First-principles data

formula; space group; theory; calculated Eg,dir − Eg (G0W0, no excitonic effects) [eV]
BaAlH5; Pna21; G0W0@r2SCAN; 0.16
Li3TaS4; P-43m; G0W0@r2SCAN; 0.32
Li3AuC4; C2/m; G0W0@r2SCAN; 0.49
Na4P2Se6; Cmce; G0W0@r2SCAN; 0.09
spodiosite-type Ca2(AsO4)Cl; -; G0W0@r2SCAN; 0.02
BaMgS2; Cmcm; G0W0@r2SCAN; 0.14
Sr3SiO5; P4/ncc; G0W0@r2SCAN; 0.02
zinc-blende CdS; F-43m; G0W0@r2SCAN; 0.00
NaBa2O(BO3); C2/c; G0W0@r2SCAN; 0.07
LiBa2B5O10; P21/m; G0W0@r2SCAN; 0.29
BaMgAsH; P31m; G0W0@r2SCAN; 0.33
beta-BBO (BaB2O4); -; G0W0@r2SCAN; 0.09
K2VO2(AsO4); P1; G0W0@r2SCAN; 0.01
scheelite-type RbReO4; -; G0W0@r2SCAN; 0.00
CsLuO2; R-3m; G0W0@r2SCAN; 0.35
Cs3BP2; R-3m; G0W0@r2SCAN; 0.07
zinc-blende ZnS; -; G0W0@r2SCAN; 0.00
YAlO3; Pnma; G0W0@r2SCAN; 0.00
CsNa2Pb2Cl7; P4/mmm; G0W0@r2SCAN; 0.00
columbite TiO2; -; G0W0@r2SCAN; 0.09
Li2MgZrO4; I-4m2; G0W0@r2SCAN; 0.25
MgZr2N2Cl4; P-3m1; G0W0@r2SCAN; 0.24
KNH2; P21/m; G0W0@r2SCAN; 0.00
Sr(SCN)2; C2/c; G0W0@r2SCAN; 0.08
InWO3F3; R3; G0W0@r2SCAN; 0.28
KSiBO4; Cm; G0W0@r2SCAN; 0.07
KMgBr3; Pm; G0W0@r2SCAN; 0.05
LiSrF3; Pm-3m; G0W0@r2SCAN; 0.08
NaCdBr3; R-3; G0W0@r2SCAN; 0.12
LiPO3; C2/c; G0W0@r2SCAN; 0.10
Na2TiO3; C2/c; G0W0@r2SCAN; 0.10
SrZn2P2; P-3m1; G0W0@r2SCAN; 0.20